The silicon–lanthanum complex (Si_{Hf}–La_{Hf}) in hafnium(IV) oxide (Pca2₁, No. 29) was studied in r2SCAN meta-GGA, where its complex binding energy for (La_{Hf}–Si_{Hf})[0] formed from La_{Hf}[-1] + Si_{Hf}[+1] (positive means attraction) equals 0.91 eV and its complex binding energy for (La_{Hf}–Si_{Hf})[-1] formed from La_{Hf}[-1] + Si_{Hf}[0] (positive means attraction) equals 0.70 eV.